Formula; Space group; Theory; Result
NaSrNb₂O₆F; I4̄m2; r²SCAN; "average net Bader charge per Na atom 0.90 e; average net Bader charge per Sr atom 1.68 e; average net Bader charge per Nb atom 2.84 e; average net Bader charge per O atom -1.23 e; average net Bader charge per F atom -0.86 e"
LaGdO3; Pnma; r²SCAN; "average net Bader charge per La atom 2.10 e; average net Bader charge per Gd atom 2.11 e; average net Bader charge per O atom -1.40 e"
Y₄Rh₇Bi₆; Im3̄m; r²SCAN; "average net Bader charge per Y atom 1.72 e; average net Bader charge per Rh atom -0.77 e; average net Bader charge per Bi atom -0.25 e"
Sc₂Mg₂CuAuZn₂; P4̄m2; r²SCAN; "average net Bader charge per Sc atom 1.49 e; average net Bader charge per Mg atom 1.56 e; average net Bader charge per Cu atom -1.60 e; average net Bader charge per Au atom -2.14 e; average net Bader charge per Zn atom -1.18 e"
Cs₂TiF₅; Pmmm; r2SCAN+U; "average net Bader charge per Cs atom 0.93 e; average net Bader charge per Ti atom 2.19 e; average net Bader charge per F atom -0.81 e"
Sc₂CoSi₂; Pbam; r²SCAN; "average net Bader charge per Sc atom 1.47 e; average net Bader charge per Co atom -0.88 e; average net Bader charge per Si atom -1.03 e"
ordered Sr₀.₅Ca₀.₅La₇; P4/mmm; r²SCAN; "average net Bader charge per Sr atom 0.92 e; average net Bader charge per Ca atom 1.04 e; average net Bader charge per La atom -0.14 e"
Na2AgSbCl6; R3; r2SCAN+rVV10; "average net Bader charge per Na atom 0.88 e; average net Bader charge per Ag atom 0.65 e; average net Bader charge per Sb atom 1.68 e; average net Bader charge per Cl atom -0.68 e"
La6SeS5; C2/m; r2SCAN+rVV10; "average net Bader charge per La atom 1.57 e; average net Bader charge per Se atom -1.49 e; average net Bader charge per S atom -1.58 e"
Mo₂N₃; Cm; r²SCAN; "average net Bader charge per Mo atom 1.88 e; average net Bader charge per N atom -1.25 e"
Mg₆NiAg₂; P6̄2m; r²SCAN; "average net Bader charge per Mg atom 1.43 e; average net Bader charge per Ni atom -3.55 e; average net Bader charge per Ag atom -2.52 e"
UOs2Si2; I4/mmm; r²SCAN; "average net Bader charge per U atom 1.69 e; average net Bader charge per Os atom -1.47 e; average net Bader charge per Si atom 0.63 e"
Ag₃Ga₃SiSe₈; P4̄; r2SCAN+rVV10; "average net Bader charge per Ag atom 0.34 e; average net Bader charge per Ga atom 1.09 e; average net Bader charge per Si atom 2.19 e; average net Bader charge per Se atom -0.81 e"
Ru2CrSb; Fm-3m; r²SCAN; "average net Bader charge per Ru atom -0.64 e; average net Bader charge per Cr atom 0.90 e; average net Bader charge per Sb atom 0.37 e"
Ca₃Au₃Sn₂; Cmcm; r²SCAN; "average net Bader charge per Ca atom 1.41 e; average net Bader charge per Au atom -1.33 e; average net Bader charge per Sn atom -0.13 e"
Ac₂CoSi₃; Fmmm; r²SCAN; "average net Bader charge per Ac atom 1.61 e; average net Bader charge per Co atom -0.64 e; average net Bader charge per Si atom -0.86 e"
Cs2RbAu3; P4/mmm; r²SCAN; "average net Bader charge per Cs atom 0.77 e; average net Bader charge per Rb atom 0.78 e; average net Bader charge per Au atom -0.77 e"
CsKAs₂P; Fmmm; r2SCAN+rVV10; "average net Bader charge per Cs atom 0.76 e; average net Bader charge per K atom 0.78 e; average net Bader charge per As atom -0.44 e; average net Bader charge per P atom -0.66 e"
Ti3Pt2Zn; Pmma; r²SCAN; "average net Bader charge per Ti atom 1.31 e; average net Bader charge per Pt atom -1.66 e; average net Bader charge per Zn atom -0.59 e"
Rb₃VO(CO₃)(O₂)₂; Cm; r²SCAN; "average net Bader charge per Rb atom 0.90 e; average net Bader charge per V atom 2.22 e; average net Bader charge per C atom 2.34 e; average net Bader charge per O atom -0.91 e"
YIrAl₁₁; C2/m; r²SCAN; "average net Bader charge per Y atom 1.57 e; average net Bader charge per Ir atom -5.34 e; average net Bader charge per Al atom 0.34 e"
RbScHBP₂O₉; P1̄; r²SCAN; "average net Bader charge per Rb atom 0.90 e; average net Bader charge per Sc atom 2.22 e; average net Bader charge per H atom 0.61 e; average net Bader charge per B atom 2.46 e; average net Bader charge per P atom 3.90 e; average net Bader charge per O atom -1.55 e"
Tl2SrGeI6; R3; r2SCAN+rVV10; "average net Bader charge per Tl atom 0.62 e; average net Bader charge per Sr atom 1.53 e; average net Bader charge per Ge atom 0.82 e; average net Bader charge per I atom -0.60 e"
SrMoF5; C2/c; r2SCAN+U; "average net Bader charge per Sr atom 1.75 e; average net Bader charge per Mo atom 2.19 e; average net Bader charge per F atom -0.79 e"